{"formula": "fluorinated monoclinic HfO2(001), with 7.6 bridging F per nm², then modified (O replaced by 2 F: 5.7 per nm²)", "case": "recoil ejection of HfF from the surface, kick along the outward normal to the group HfF as a whole, which has 2 Hf-O and 5 Hf-F bonds to the surface and whose Hf lies 1.61 Å below the highest atom, 1.06 nm² cell at 0 K", "xc": "r2SCAN molecular dynamics", "remark": "not checked against measurements; may be off, as the trajectory didn't conserve energy well", "estimated residual outward kinetic energy of HfF4 after escape, for a recoil energy of 7.658 eV [eV]": 0.37}
{"formula": "Hf in place of one Al atom in the top plane of the Al-terminated NiAl(100) surface", "xc": "rev-vdW-DF2", "perpendicular height of hafnium measured from the outermost atoms of the clean surface [Å]": 0.37, "Hf off-centering distance [Å]": 0.37, "shortest d(Hf–Ni) [Å]": 2.64, "shortest d(Hf–Al) [Å]": 2.93, "AIM atomic charge q_Hf [e]": 1.09, "greatest distance moved by a host atom [Å]": 0.07}
{"formula": "RuTi", "sg": "Pm-3m", "case": "Cl trapped at a vacancy of Ru", "xc": "RPBE on rescaled r2SCAN geometries", "remark": "not checked against measurements", "log₁₀(N_vac/N_host) for a trapped Cl fraction of 0.5 at T = 100 °C": -58.7, "log₁₀(N_vac/N_host) for a trapped Cl fraction of 0.5 at T = 400 °C": -33.0, "log₁₀(N_vac/N_host) for a trapped Cl fraction of 0.5 at T = 800 °C": -21.1}
{"formula": "extra Cl atom on the surface of free-standing puckered monolayer GeSe", "xc": "dielectric-dependent range-separated hybrid r2SCAN", "remark": "such values missed their lab check", "trap level Et − Ev (+/-) [eV]": 0.97, "trap depth Ec − Et (+/-) [eV]": 1.68, "Fermi-level position of the +1/-1 charge-state transition, with the vacuum level as zero [eV]": -4.54}
{"formula": "monoclinic gallia", "case": "titanium–vacancy defect pair (Ti_Ga–Va_O), on the Ga site with 6 O neighbours at a mean 2.00 Å and the O site with 3 Ga neighbours at a mean 1.87 Å, net spin 0 μB at charge +1 and 1 μB at charge 0", "xc": "HISS + one-dimensional multiphonon theory with HSE06 coupling", "remark": "the pair isn't bound at some charges; from an extrapolated curve; such values missed their lab check badly, and real capture can be far faster", "σn (direct multiphonon, 300 K, q = +1) [cm²]": 1.2e-14}
{"formula": "the first transition state in the aqueous oxidation of the Si-Si bond of SiF3-SiH2OH (a cluster model of silicon) by HO2⁻", "case": "3 further explicit waters, etchant at 1 mol/L, multistep oxidation; at this point: Si-O forms and 3 H transfers", "xc": "ωB97M-V/SMD//B3LYP-D4", "Wiberg index of the scissile Si–Si bond to the leaving group": 0.86, "q_IAO(central Si) [e]": 1.58, "q_IAO(leaving Si) [e]": 0.74, "Si-O WBO (bond being formed)": 0.43}
{"formula": "fluorinated bixbyite Y2O3(111), with 3.1 F per nm²", "case": "reaction YI2* + F* + HI(g) → YI3* + HF(g) at a top Y atom (originally bonded to 3 O and 3 F), 1.94 nm² cell", "xc": "rev-vdW-DF2//r2SCAN+rVV10", "remark": "not checked against measurements; a state may be metastable", "energy of reaction for ligand uptake [eV]": 0.43}
{"formula": "In-Ga-O in the amorphous phase (In:Ga at. ratio 1:2)", "case": "O atom (bonded to 3 Ga; 3.78 Å from the defect) at interstitial H (charge -1; as a hydroxyl; nearest metals Ga at 2.4 Å, In at 2.8 Å, Ga at 2.9 Å, Ga at 3.1 Å and Ga at 3.4 Å)", "xc": "r²SCAN", "remark": "such values missed their lab check; a learned potential made the glass; metals trap two of the electrons, and in HSE06 such forms are almost never as stable as charge +1", "¹⁷O quadrupolar coupling constant C_Q [MHz]": 5.40, "electric field gradient asymmetry parameter": 0.51}